First-principles data

Task: estimate the r2SCAN-D4//ωB97X-D3(BJ) result for gaseous AlMe(NH2)2 (name: diamido(methyl)aluminium) (remark: not checked against measurements).
Answer: adiabatic ionisation potential (AIP) 8.57 eV

Task: estimate the r2SCAN+rVV10//rev-vdW-DF2 result for CH2NC* → CH2* + CN* on the Mo/N-terminated β-Mo2N(001) surface (remark: not checked against measurements; the program warned about an electronic state).
Answer: energy of reaction with all species adsorbed separately -0.42 eV

Task: estimate the DFT (r2SCAN) result for a Si dangling bond (backed by two N and one O) near the interface of Si4O5N2 on Si(001) (1.9 Å into the amorphous Si4O5N2 from interface 1) (remark: one site in one model; the same calculation in HSE06 missed its lab check).
Answer: trap energy ET − EV for the +1/0 transition, referenced to the Si valence band 0.69 eV

Q: What does a collision-limit estimate on CCSD(T)//PBE0-D3(BJ) give for the gas-phase reaction TaO(OMe)3 → TaO(OMe)2 + OMe (remark: not checked against measurements)?
A: The log10 of the upper limit to the high-pressure-limit rate constant (s⁻¹) at 200 °C is -33.7, the log10 of the upper limit to the high-pressure-limit rate constant (s⁻¹) at 300 °C is -24.4 and the log10 of the upper limit to the high-pressure-limit rate constant (s⁻¹) at 400 °C is -17.8.

Task: estimate the DFT (r2SCAN) result for substitutional Si on the Al site at the Σ7(321)[-111] symmetric tilt grain boundary in CsCl-type NiAl (1.09 solute atoms per nm²) (remark: not checked against measurements).
Answer: minimum E_seg with respect to an equivalent bulk NiAl site (negative if bound) -0.53 eV

Q: What does DD-PBE0 give for N on O's site in amorphous InGaZnO4 (cooled at 270 K/ps) (at an O site originally bonded to Ga at 1.89 Å, Zn at 2.04 Å, Zn at 2.04 Å, Zn at 2.10 Å) (remark: a learned potential made the glass; not checked against measurements, and a related check on crystals missed; a single hole may be bound too weakly; one site in one model; may include the glass's own relaxation)?
A: The effective U parameter (correlation energy) is -0.44 eV.

Q: What does HSE06 ΔSCF on r2SCAN+rVV10 geometries give for a Cl atom (in Cl5Si2; bonded to Si; one of 3 alike) of the adsorbed product of the step O-H* + Si2Cl6 → O-Si(SiCl3)Cl2* + HCl (SiCl3 = trichlorosilyl) on HfO2(-111) (monoclinic, hydroxylated, 2.3 terminal OH nm⁻² + 2.3 bridging OH nm⁻²) (coverage 0.76 per nm²) (remark: not checked against measurements; the product may have lower forms)?
A: The Cl 2p3/2 binding energy minus that of Cl bonded to Si in gaseous Si2Cl6 is -2.13 eV.

Task: estimate the scalar-relativistic Hartree-Fock result for a single gas-phase pair of neutral Lu and W atoms (lowest electronic state found, relative to the separate atoms) (remark: not checked against measurements).
Answer: E_int at R = 0.4 Å 9980.4 eV, E_int at R = 0.45 Å 6949.0 eV, E_int at R = 0.5 Å 4899.6 eV, E_int at R = 0.6 Å 2498.3 eV, E_int at R = 0.7 Å 1333.0 eV and E_int at R = 0.8 Å 752.5 eV

Task: estimate the DFT (r2SCAN) result for Co diffusion via vacancies in WSi2 (I4/mmm) (on W's site, paired with a vacancy of W) (remark: not checked against measurements; an upper bound; activation energies built on it missed their lab check).
Answer: migration barrier within the (001) plane 6.90 eV, upper bound on the barrier to 3D long-range migration, Em 7.36 eV and E_saddle,max (solute hops) − E_min (solute–vacancy pair) 3.62 eV

Task: estimate the ωB97X-D3(BJ) result for the product complex of the gas-phase ligand exchange Sn(N(CH3)2)4 + AlH3 → SnH(N(CH3)2)3 + AlH2(N(CH3)2) (singlet).
Answer: Al–N separation for the bond created by the reaction 1.90 Å and Mayer bond order of the Al–N bond formed in the reaction 0.73

Q: What does LAK on r2SCAN+rVV10 geometries give for 2H-stacked WS2 (P63/mmc) in which tantalum substitutes for 3.12% of the tungsten atoms (impurity density 5.7×10²⁰ cm⁻³) (bulk layered crystal, periodic array of neutral dopants, at the undoped r2SCAN+rVV10 lattice, no spin-orbit coupling) (remark: the same calculation in HSE06 missed its lab check)?
A: The calculated Δ(EC − EV) of the pristine host with the same density p of jellium-compensated holes is 0.003 eV, the optical effective mass of the undoped host with the same number of holes in a jellium background is 0.744 m₀ and the unscreened plasma energy Ep of the host crystal with the same hole density compensated by jellium instead of dopant ions is 1.03 eV.

Task: estimate the rev-vdW-DF2 result for CCHCHC* dissociation to CCHCC* + H* at the (110) surface of molybdenum.
Answer: breaking C-H bond distance at the TS 1.43 Å, ν‡ (magnitude of the imaginary frequency, fixed slab) 772 1/cm, q_ads(TS), net Bader charge -2.01 e and zero-point energy correction to the forward activation energy -0.14 eV